- Eu$_3$Sn$_2$Se$_2$Te$_3$ (space group #12), at the lattice parameters of Cd$_3$Sn$_2$Se$_2$Te$_3$: r2SCAN meta-GGA net spin moment 2.10 Bohr magnetons per atom
- B$_6$P$_2$AsSb$_3$ (space group #156): HSE06 hybrid DFT atomic volume 15.0 Å³/atom